Calculated properties

[DFT-r2SCAN] rhombohedral Cs2KNpF6 (space group No. 166): VB1–VB2 splitting in the spin channel of the VBM = 0.00 eV
[DFT-r2SCAN] triclinic KAg2ZrF8 (space group No. 2): VB1–VB2 splitting in the spin channel of the VBM = 0.23 eV